Simulation summary

[LC-ωPBE-D3(BJ)/SMD//B3LYP-D4] the aqueous cleavage of the Si-O bond of SiH2(SiH3)-OH (a cluster model of silicon) by OH⁻, 3 further explicit waters, etchant at 1 mol/L, associative path (remark: this method missed its lab check): relative Gibbs energy of the pre-reactive complex (25 °C, separated reactants as zero) = -4.1 kJ mol⁻¹, first transition-state free energy referenced to the reactants at infinite separation (silicon–oxygen bond formation, 25 °C) = 47.5 kJ mol⁻¹, free energy of the adduct intermediate relative to the isolated reactants at 25 °C = 18.0 kJ mol⁻¹, ΔG of TS2 vs. separated reactants (Si–O cleavage, 25 °C) = 42.6 kJ mol⁻¹, Gibbs free energy of the product complex relative to the separated reactants at 25 °C = -10.2 kJ mol⁻¹
[LC-ωPBE-D3(BJ)/SMD//B3LYP-D4] Ge–O bond cleavage in Ge(OGeH3)2(OH)-OGeH3 (a cluster model of GeO2) by F⁻ in aqueous solution, plus 3 explicit H2O, etchant conc. 1 M, proceeding associatively (remark: this method missed its lab check): relative Gibbs energy of the pre-reactive complex (25 °C, separated reactants as zero) = 29.5 kJ mol⁻¹, first transition-state free energy referenced to the reactants at infinite separation (germanium–fluorine bond formation, 25 °C) = 41.4 kJ mol⁻¹, G_rel of the 1st intermediate (adduct, T = 25 °C, referenced to separated reactants) = 31.6 kJ mol⁻¹, Gibbs free energy of TS2 (2 H transfers) relative to the separated reactants at 25 °C = 81.8 kJ mol⁻¹, ΔG(IM2) relative to isolated reactants (adduct, T = 25 °C) = 83.0 kJ mol⁻¹, Int3 adduct free energy vs. free reactants (25 °C) = 85.1 kJ mol⁻¹